Simulation summary

clean tungsten (110) surface, reaction MoOF4 → MoF4* + O* at a full inhibitor layer of acetylacetone (enol) (bound by Hacac → C5H7O2* + ½ H2; 2.7 per nm²), 1.48 nm² cell / rev-vdW-DF2//r²SCAN+rVV10 (remark: not checked against measurements; from a constrained structure, not a true saddle) / apparent barrier (transition state vs. separated reactants) 0.81 eV / transition-state energy difference between the inhibited and uninhibited surfaces (inhibited − uninhibited, each at its best site) 4.39 eV